Calculated properties

At the PBEsol level, a sheet of HfVSe4 (+0.5% uniaxial strain along a shortest lattice vector) shows a transverse in-plane strain ε_trans of -0.092 %.